DFT results

Formula & Symmetry & Case & experiment & Method & WF [eV] \\
\hline
Nb₅Si₃ (0001) surface & #193 & Nb₃Si₃ termination above 2 Nb & - & DFT-r2SCAN & 4.49 \\
PTa₂ (110) surface & #58 & P termination above Ta & - & DFT-r2SCAN & 4.26 \\
AgAs₂La (010) surface & #57 & 4 As termination above La & - & DFT-r2SCAN & 5.33 \\
B₄Ta₃ (011) surface & #71 & a half layer of Ta termination above Ta and Ta & - & DFT-r2SCAN & 4.22 \\
IrLa₂Rh₃ (0001) surface & #166 & Ir termination above La & - & DFT-r2SCAN & 3.12 \\
RbS₂Yb (101̄4) surface & #166 & S termination above RbYb & - & r2SCAN+rVV10 & 4.58 \\
GeRh₂Sc (101) surface & #139 & a half layer of Ge termination above Rh & - & DFT-r2SCAN & 4.56 \\
Sb₂SiV₄ (110) surface & #140 & a half layer of Sb termination above 2 V & - & DFT-r2SCAN & 5.02 \\
Y4MgZn3 & Pmmm & (010) surface, ending in Y2Zn2 over Y2MgZn & - & DFT-r2SCAN & 3.44 \\
C₄TaZr₃ (110) surface & #221 & a half layer of Zr₂C₂ termination above ZrTaC₂ & - & DFT-r2SCAN & 3.01 \\
Sr2Pd2In & C2/c & (001) surface, ending in half a plane of In over Sr & - & DFT-r2SCAN & 2.91 \\
CaCu5-type Fe₅Y (101̄1) surface & #191 & YFe₂ termination above Fe & - & DFT-r2SCAN & 3.41 \\
AgSc₃Zn₂ (100) surface & #123 & a half layer of AgZn₂ termination above 3 Sc & - & DFT-r2SCAN & 3.82 \\
MgSi₂Y₂ (201) surface & #127 & Si termination above Y & - & DFT-r2SCAN & 3.69 \\
Al₅Fe₆Nb (011) surface & #71 & Al termination above Fe, Al and Fe & - & DFT-r2SCAN & 4.21 \\
TiWCu & P4/nmm & (100) surface, ending in half a plane of TiWCu over TiWCu & - & DFT-r2SCAN & 3.87 \\
D019 Ti3In & P63/mmc & (10-10) surface, ending in TiIn over 2 Ti & - & DFT-r2SCAN & 4.22 \\
Fe2Co13 & P-1 & (02-3) surface, ending in Fe2Co13 over Fe2Co13 & - & DFT-r2SCAN & 5.07 \\
InPtSc (112̄1) surface & #189 & Pt termination above In & - & DFT-r2SCAN & 4.29 \\
Ca5Si3 & I4/mcm & (112) surface, ending in Ca over 2 Ca & - & DFT-r2SCAN & 2.64 \\
cubic Laves phase Cr₂Ta (110) surface & - & a half layer of Cr termination above TaCr & - & DFT-r2SCAN & 4.43 \\
B₃Ti₂ (001) surface & #63 & B3Ti2 termination above B3Ti2 & - & DFT-r2SCAN & 4.19 \\
AgBa₂Pt₂ (011) surface & #71 & a half layer of Ag termination above Pt & - & DFT-r2SCAN & 2.92 \\
RhSnY (112̄1) surface & #189 & RhSn termination above Y & - & DFT-r2SCAN & 4.18 \\
HfSnTa (110) surface & #139 & HfSn termination above Ta & - & DFT-r2SCAN & 4.34 \\
AgLa₂Mg₄Pt (100) surface & #38 & a half layer of Mg termination above Mg and LaPt & - & DFT-r2SCAN & 3.33 \\
CeRu₂Si₂ (001) surface & #139 & a half layer of Ce termination above Si & - & DFT-r2SCAN & 2.10 \\
ordered Sn₀.₇₅Ge₀.₂₅ (100) surface & #115 & SnGe termination above 2 Sn & - & DFT-r2SCAN & 4.45 \\
TbAl2Si2 & P-3m1 & (10-10) surface, ending in half a plane of Tb over AlSi & - & DFT-r2SCAN & 3.09 \\
CN₄Ti₅ (001) surface & #71 & a half layer of TiN termination above TiN, TiN and TiC & - & DFT-r2SCAN & 2.79 \\
Ti (010) surface & #63 & Ti termination above Ti and Ti & Ti (hcp, P63/mmc): work function = 4.17 eV (298.15 K) & DFT-r2SCAN & 3.67 \\
AlCo₂Mn (110) surface & #225 & AlCo2Mn termination above AlCo2Mn & - & DFT-r2SCAN & 4.73 \\